DFT results

rhombohedral ordered Sn0.6Si0.4 [R3m, #160]
functional: PET-OMat-S (machine-learned potential)
volume: 30 Å³/atom